compound  space group  system  theory  net magnetization [Bohr magnetons per atom]
Cr2PtSe2Te4  P3m1  +3% biaxial strain in the (0001) plane  revPBE  0.59